Calculated properties

- monoclinic HfO₂, point defect Moᵢ, charge +3, spin 1/2, about C1 symmetry, nucleus: Mo with 7 O at 2.03 to 2.29 Å and 1 Hf at 2.50 Å, part of the defect and with the most spin: r2SCAN on HSE06 geometries (remark: not checked against measurements; the sign means little, as η is near 1) quadrupole coupling eQVzz/h of ⁹⁵Mo -8.55 MHz